At the scattering in proportion to the density of states in r2SCAN with spin-orbit coupling level, tetradymite-type Sb2Te2Se (temperature: 600, doping: 20) shows a thermoelectric power for 10²⁰ electrons/cm³ at 600 K assuming a relaxation time inversely proportional to the density of states of -65 μV K⁻¹ and a Seebeck coefficient α at 600 K for 10²⁰ cm⁻³ hole doping with relaxation time τ ∝ 1/DOS of 92 μV K⁻¹.